{"compound": "tetragonal Hf2 In1 Rh2", "space_group": "P4/mbm, No. 127", "method": "DFT (PBEsol)", "bulk modulus B_0 [GPa]": 162}
{"compound": "(10-11) trigonal Pd1 Rh1 surface", "space_group": "P-3m1, No. 164", "system": "9.1 Å film", "method": "HSE06 hybrid DFT", "work function [eV]": 4.8}
{"compound": "Pb3CdSnTe5", "space_group": "Cm", "system": "(010) surface, 4.5 Å film", "method": "HISS", "ionization energy [eV]": 5.5}
{"compound": "Cu4MoW3O14", "space_group": "P1", "method": "DFT (PBEsol)", "bulk modulus B_0 [GPa]": 76}
{"compound": "Zr5Al2Sb", "space_group": "Fmmm", "system": "Sn substituting for Sb, 1 in 4", "method": "MACE-MPA-0 (machine-learned potential)", "substitutional energy [eV]": 0.6}
{"compound": "monoclinic Sb6 Sc1 Y5", "space_group": "C2/m, No. 12", "system": "Sb_i^{0} center, 36-atom cell, from the pure elements", "method": "PET-MAD-S 1.6 (machine-learned potential)", "ΔE_f [eV]": 3.6}
{"compound": "monoclinic Al2 As3 Ga3 P2", "space_group": "Cm, No. 8", "system": "N_P center (site 1 of 2), 1 in 6", "method": "HSE06 hybrid DFT", "calculated maximum bandgap in the neighbourhood of the Fermi energy [eV]": 1.694, "calculated occupied-unoccupied gap [eV]": 1.694}
{"compound": "rhombohedral In1 Li1 O6 Pb2", "space_group": "R3, No. 146", "system": "Sn_In center, 1 in 4", "method": "r²SCAN+rVV10", "substitutional energy [eV]": -0.6}
{"compound": "Sc2Ni3Si", "space_group": "P63/mmc", "method": "r2SCAN meta-GGA", "near-Fermi-level density of states (DOS, window half-width ≈ 0.4 eV) [states/eV per atom]": 0.555}
{"compound": "monoclinic ordered Al2Se2.5S0.5", "space_group": "Cm, No. 8", "method": "HSE06 hybrid DFT", "average distance between S and its 2 nearest neighbours [angstrom]": 2.183, "average distance between Se and its 2 nearest neighbours [angstrom]": 2.406}
{"compound": "CsBH4", "space_group": "F-43m", "system": "(001) surface, 14.4 Å film", "method": "HISS", "calculated minimum direct band gap [eV]": 7.252}
{"compound": "rhombohedral S1 Te1 W1", "space_group": "R3m, No. 160", "system": "two-dimensional crystal, 4 layers", "method": "rVV10", "remark": "doubtful: the gap is so narrow that the bands may be inverted", "CBM effective mass [m₀]": 0.71}
{"compound": "(11-20) rhombohedral Ca1 O4 Pu1 surface", "space_group": "R-3m, No. 166", "system": "3.8 Å film", "method": "HSE06 hybrid DFT", "remark": "doubtful: it includes the strain energy of another functional's geometry", "surface energy γ [J m⁻²]": 0.5}
{"compound": "orthorhombic ordered Al2Te0.5S2.5", "space_group": "Imm2, No. 44", "method": "HSE06 hybrid DFT", "average distance between Te and its 2 nearest neighbours [angstrom]": 2.551}
{"compound": "(100) tetragonal In2 La4 O1 surface", "space_group": "I4/mmm, No. 139", "system": "9.8 Å film", "method": "HSE03", "work function [eV]": 2.6}
{"compound": "PtAu8Ag6", "space_group": "R-3", "system": "neutral Au vacancy (next to 6 Ag and 7 Au), 30-atom cell", "method": "r2SCAN meta-GGA", "near-Fermi-level density of states (DOS, window half-width ≈ 0.4 eV) [states/eV per atom]": 0.264}